tetragonal Cd1 Ir2 Si1 Sr2 (P4mm, No. 99) by HSE06 => theoretical bandgap 0.00 eV
hexagonal Al3 Cu1 Pt2 Y3 (P-62m, No. 189) by HSE06 => theoretical bandgap 0.00 eV
tetragonal Br4 Cl2 Cs2 Ti1 (I4/mmm, No. 139) by r2SCAN => theoretical bandgap 1.75 eV
orthorhombic Nb1 Ru2 Ta2 W1 (Cmmm, No. 65), under 10 GPa by HSE06 => theoretical bandgap 0.00 eV
monoclinic YSeF (yttrium fluoroselenide) (C2/m, No. 12) by HSE06 => theoretical bandgap 2.60 eV
tetragonal Fe1 Nb1 Pt2 (P4/mmm, No. 123) by HSE06 => theoretical bandgap 0.00 eV
tetragonal B2 N1 P1 (P-4m2, No. 115), under 2 GPa by LAK => theoretical bandgap 1.83 eV
hexagonal Ba1 Ni2 Pt3 (P6/mmm, No. 191) by PBEsol+DMFT => theoretical bandgap 0.00 eV
cubic Cr1 Fe4 Pd1 (F-43m, No. 216) by HSE06 => theoretical bandgap 0.00 eV
tetragonal ordered Ge0.125Si0.875 (P-4m2, No. 115) by HSE06 => theoretical bandgap 1.11 eV
monoclinic Al1 As3 Ga1 In2 N1 (Cm, No. 8) by B3PW91 => theoretical bandgap 0.95 eV
cubic Li3 Sn1 (Fm-3m, No. 225), under 3 GPa by PBEsol => theoretical bandgap 0.00 eV